We ran r²SCAN on Ca$_{2}$Ru$_{2}$Zn$_{15}$ [R$\bar{3}$m, No. 166] and found that its ΔE$_{f}$ is -0.18 eV per atom.
When MgCo(OH)2Cl2 [P3m1] is calculated with r²SCAN+U+rVV10, the ΔE$_{f}$ is -1.59 eV per atom.
We ran r²SCAN+rVV10 on C$_{9}$H$_{11}$N$_{3}$O$_{2}$S [P$\bar{1}$, No. 2] and found that its ΔE$_{f}$ is -0.18 eV per atom.
We ran r²SCAN on Fe$_{3}$Pd$_{2}$ [P4/mmm, No. 123] and found that its ΔE$_{f}$ is -0.09 eV per atom.
When Cs2NaUOF5 [I4mm] is calculated with r²SCAN+U, the ΔE$_{f}$ is -3.32 eV per atom.
We ran r²SCAN on KO$_{4}$RbTe [Ama2, No. 40] and found that its ΔE$_{f}$ is -1.51 eV per atom.
We ran r²SCAN on Ag$_{4}$Ga$_{4}$Sr$_{3}$ [Immm, No. 71] and found that its ΔE$_{f}$ is -0.37 eV per atom.
We ran r²SCAN on Nb$_{2}$VZn [P4/mmm, No. 123] and found that its ΔE$_{f}$ is -0.03 eV per atom.